Simulation summary

We ran vdW-DF-cx on BaSnO₃ in P4/mmm, #123 (in the SrSnO₃ lattice) and found that its calculated band gap is 0.90 eV. In experiments on unstrained BaSnO3 (perovskite, Pm-3m), the band gap is 3.1 eV.
When a freestanding sheet of HfNbSe₄ is calculated with SCAN, the work function is 5.06 eV.
When InGaCdO4 in R3m (+4.5% shear strain between [1-100] and [11-20]) is calculated with GGA-PBE, the mean distance to the nearest neighbour is 2.061 Å, the shortest distance from O to its first shell of neighbours is 1.949 Å and the longest distance from O to its first shell of neighbours is 2.299 Å.
When h-BN in P6₃/mmc, #194 (+2.4% biaxial strain parallel to (0001), zero out-of-plane strain) is calculated with r2SCAN+rVV10, the calculated band gap is 3.88 eV. When unstrained BN (hexagonal, P63/mmc) is measured, the band gap is 5.97 eV (single crystal).
When B2 YCu is calculated with GGA-PBEsol, the Drude plasma energy (mean over directions) is 5.248 eV and the resistivity times mean free path, ρλ (mean over directions) is 11.09 10⁻¹⁶ Ω m².
We ran B3LYP on Al₂NP in P3m1, #156 (biaxial ε∥ = -3%, (0001) plane) and found that its calculated band gap is 0.41 eV.
When Sc2GaAlN4 in Pmm2 is calculated with optB88-vdW, the calculated band gap is 1.45 eV.
When BiCl in C2/m, #12 is calculated with PET-MAD-S 1.6+D3(BJ) (machine-learned potential), the volume is 31.8 Å³/atom.
When C14 ZrMn₂ is calculated with GGA-PBE, the density of states within about 0.4 eV of the Fermi level is 1.278 states/eV per atom and the spin polarisation near the Fermi level is 11.17 %.
When In₃Li₅O₄ in C2/m, #12 is calculated with MACE-MPA-0 (machine-learned potential) (remark: doubtful: it relaxed to a cell whose proportions differ from the given one's by over 8%), the shear modulus (Hill average) is 19.78 GPa, the Young's modulus (Hill average) is 52.70 GPa, the Poisson's ratio (Hill average) is 0.332, the longitudinal speed of sound in a polycrystal is 4.166 km/s, the transverse speed of sound in a polycrystal is 2.087 km/s and the elastic Debye temperature is 292.7 K.
We ran HSE06@PBE on CdZn₅O₆ in R3, #146 and found that its calculated smallest direct gap is 2.171 eV.
We ran revTPSS on CaPbZr₂O₆ in I4̄2m, #121 (in the SrPbZr₂O₆ lattice) (remark: doubtful) and found that its mean electron effective mass is 0.49 m_e.